A (100)-oriented surface of As2 P1 Pd8 [C2/m, No. 12] (d_slab = 6.7 Å) was studied in r²SCAN, where its density of states within about 0.2 eV of the Fermi energy equals 0.415 states/eV per atom.
Ag2 Rh1 Zr1 [I4/mmm, No. 139] was studied in HSEsol, where its density of states within about 0.2 eV of the Fermi energy equals 0.207 states/eV per atom and its Fermi velocity averaged over the Fermi surface equals 7.904 10⁵ m/s.
N1 Ti1 V2 [P4/nmm, No. 129] was studied in r2SCAN-L, where its density of states within about 0.2 eV of the Fermi energy equals 0.786 states/eV per atom.
A (110)-oriented surface of Ga1 Ni2 Ti1 [P4/mmm, No. 123] (d_slab = 8.5 Å) was studied in optPBE-vdW, where its density of states within about 0.2 eV of the Fermi energy equals 0.799 states/eV per atom.
A (110)-oriented surface of Co1 Fe5 Ni4 [P4/mmm, No. 123] (d_slab = 3.5 Å) was studied in HSE12s, where its density of states within about 0.2 eV of the Fermi energy equals 0.241 states/eV per atom, its spin polarization near EF equals 7.45 % and its maximum spin magnetic moment on a single atom equals 3.503 Bohr magnetons.
The (101) surface of Nb5Se4 [I4/m] (9.7 Å film) was studied in r²SCAN, where its density of states within about 0.2 eV of the Fermi energy equals 0.636 states/eV per atom.
A (100)-oriented surface of CrB-type niobium monoboride (d_slab = 4.9 Å) was studied in optB88-vdW, where its density of states within about 0.2 eV of the Fermi energy equals 0.783 states/eV per atom.
The (001) surface of CoNi2Se4 [C2/m] (5.3 Å film) was studied in GGA-PBEsol, where its density of states within about 0.2 eV of the Fermi energy equals 0.774 states/eV per atom.
Within r²SCAN, a (100)-oriented surface of Mo4 Ta1 Ti1 [Cmmm, No. 65] (d_slab = 6.7 Å) is found to have a density of states within about 0.2 eV of the Fermi energy of 1.106 states/eV per atom.
Within HSE, a (100)-oriented surface of Ir1 Pt3 [P4/nmm, No. 129] (d_slab = 8.2 Å) is found to have a density of states within about 0.2 eV of the Fermi energy of 1.118 states/eV per atom.
A (0001)-oriented surface of Au2 Mg4 Pd1 [R-3m, No. 166] (d_slab = 14.6 Å) was studied in HSE, where its density of states within about 0.2 eV of the Fermi energy equals 0.321 states/eV per atom.
Within r²SCAN, a (11-20)-oriented surface of Ga1 N1 Ti2 [R3m, No. 160] (d_slab = 8.9 Å) is found to have a density of states within about 0.2 eV of the Fermi energy of 0.574 states/eV per atom.
Within r2SCAN+SOC, a (110)-oriented surface of Hf3 Rh2 Ta1 [P4/mmm, No. 123] (d_slab = 6.9 Å) is found to have a density of states within about 0.2 eV of the Fermi energy of 0.781 states/eV per atom.
Within SCAN+rVV10, Ag2 Pt7 [P-31m, No. 162] is found to have a density of states within about 0.2 eV of the Fermi energy of 1.027 states/eV per atom.
Within optPBE-vdW, a (10-11)-oriented surface of D019 Fe3Ge (d_slab = 15.1 Å) is found to have a density of states within about 0.2 eV of the Fermi energy of 0.818 states/eV per atom, a spin polarization near EF of -23.73 % and a maximum spin magnetic moment on a single atom of 2.381 Bohr magnetons.
Within BEEF-vdW, Cu1 Pt2 [R-3m, No. 166] is found to have a density of states within about 0.2 eV of the Fermi energy of 0.904 states/eV per atom and a Fermi velocity averaged over the Fermi surface of 5.010 10⁵ m/s.
A (11-20)-oriented surface of Ir1 Ni1 Sr1 Zn1 [R3m, No. 160] (d_slab = 4.2 Å) was studied in GAM, where its density of states within about 0.2 eV of the Fermi energy equals 0.761 states/eV per atom.
A (100)-oriented surface of Co1 Nb2 Si2 [C2/m, No. 12] (d_slab = 8.4 Å) was studied in r2SCAN+rVV10, where its density of states within about 0.2 eV of the Fermi energy equals 0.582 states/eV per atom.
Within r²SCAN, a (010)-oriented surface of Cu1 Sr2 [C2/m, No. 12] (d_slab = 4.3 Å) (remark: doubtful) is found to have a density of states within about 0.2 eV of the Fermi energy of 0.736 states/eV per atom.
Within GGA-PBEsol, a (001)-oriented surface of Ba1 Ca1 Sb1 [P4/nmm, No. 129] (d_slab = 17.6 Å) is found to have a density of states within about 0.2 eV of the Fermi energy of 1.677 states/eV per atom.
A (100)-oriented surface of Al2 Ta3 [P4/mbm, No. 127] (d_slab = 17.3 Å) was studied in HISS+SOC, where its density of states within about 0.2 eV of the Fermi energy equals 0.347 states/eV per atom.
A (10-10)-oriented surface of Au6 Ba2 Ge3 [P-62m, No. 189] (d_slab = 13.6 Å) was studied in HSE (remark: doubtful), where its density of states within about 0.2 eV of the Fermi energy equals 0.365 states/eV per atom.
Within r2SCAN+SOC, the (110) surface of V4MoIr5 [P4/mmm] (3.9 Å film) (remark: doubtful) is found to have a density of states within about 0.2 eV of the Fermi energy of 1.064 states/eV per atom.
Within GGA-PBEsol, a (10-10)-oriented surface of Nb3 Pt2 Ta3 [R32, No. 155] (d_slab = 10.5 Å) is found to have a density of states within about 0.2 eV of the Fermi energy of 1.024 states/eV per atom.
Mg1 Pt2 Ti2 [P4/mbm, No. 127] was studied in GGA-PBEsol, where its density of states within about 0.2 eV of the Fermi energy equals 0.783 states/eV per atom.
Ag4SnSb [P4/mmm] was studied in LDA, where its density of states within about 0.2 eV of the Fermi energy equals 0.326 states/eV per atom.
A (100)-oriented surface of Sn1 Te3 [P4/nmm, No. 129] (d_slab = 8.8 Å) was studied in PBEsol+D3 (remark: doubtful), where its density of states within about 0.2 eV of the Fermi energy equals 0.466 states/eV per atom.
Within GGA-PBEsol, As2 Sr1 Zn2 [I4/mmm, No. 139] is found to have a density of states within about 0.2 eV of the Fermi energy of 0.029 states/eV per atom.
Within GGA-PBEsol, a (110)-oriented surface of Al3 Pd7 [C2/m, No. 12] (d_slab = 7.7 Å) is found to have a density of states within about 0.2 eV of the Fermi energy of 0.358 states/eV per atom.
Within GGA-PBEsol, B2 GdAl [Pm-3m] is found to have a density of states within about 0.2 eV of the Fermi energy of 0.456 states/eV per atom, a Fermi velocity averaged over the Fermi surface of 4.170 10⁵ m/s, a spin polarization near EF of -25.56 % and a maximum spin magnetic moment on a single atom of 6.811 Bohr magnetons.
Within r²SCAN, Y3Ni2CuAl3 [P-62m] is found to have a density of states within about 0.2 eV of the Fermi energy of 0.610 states/eV per atom.
Mn1 Pd6 V2 [C2/m, No. 12] was studied in TM (remark: doubtful), where its density of states within about 0.2 eV of the Fermi energy equals 0.937 states/eV per atom, its spin polarization near EF equals -22.72 % and its maximum spin magnetic moment on a single atom equals 3.787 Bohr magnetons.